Simulation summary

B6NbSc2 (space group #191), neutral antisite Nb on the Sc sublattice, 27-atom cell, chemical potentials of the pure elements | DFT (PBEsol) | E_f -0.2 eV